First-principles data

| formula | space group | method | result |
|---|---|---|---|
| Sc2Fe4SiGeC2 | Amm2 | HSE06 | heat of formation 0.08 eV atom⁻¹ |
| TaW7 | Immm | PET-MAD-S 1.6 (machine-learned potential) | VRH shear modulus G 115.8 GPa; E_VRH 296.0 GPa; Poisson's ratio from the Hill-averaged bulk and shear moduli 0.278; speed of sound (longitudinal, polycrystalline) 4.467 km s⁻¹; transverse wave speed c_T in a polycrystalline solid 2.479 km s⁻¹; Debye characteristic temperature from elastic data 325.1 K |